DFT results

compound	case	functional	remark	initial-state contribution to the Ga 1s binding energy shift from the average over Ga atoms in the defect-free film [eV]	ΔEB(Ga 1s, initial state) with respect to the same site in the defect-free cell [eV]
amorphous phase of In-Ga-Zn-O with 1:3:6 cation stoichiometry	Ga atom (bonded to 4 O; 3.67 Å from the defect) at an O vacancy (charge +2; the missing O was bonded to 1 Ga and 3 Zn; nearest metals Zn at 2.2 Å, Ga at 2.3 Å, Zn at 2.5 Å, Zn at 2.6 Å and Ga at 3.1 Å)	r2SCAN	not checked against measurements; a learned potential made the glass; includes a lasting rearrangement of the glass; without the cell's charged background, about 0.2 eV higher per unit of positive charge; with the core hole its sign may differ	-0.07	-0.12